Crystal & Case & Method & Remark & log10 of the reactive sticking coefficient at 300 °C, neglecting site blocking by the layer \\
\hline
reaction (CH3)2NNH2* → N(CH3)2* + NH2* on Ir(111) precovered with 1.9 (MeCp) per nm² & simulation cell of 1.61 nm² in the surface plane & harmonic transition-state theory on r²SCAN+rVV10//rev-vdW-DF2 & the same calculation in rev-vdW-DF2 missed its lab check on clean surfaces' barriers; any barrier to entering the layer is left out; may be too fast, as any rise to the separated fragments isn't counted & 0.0 \\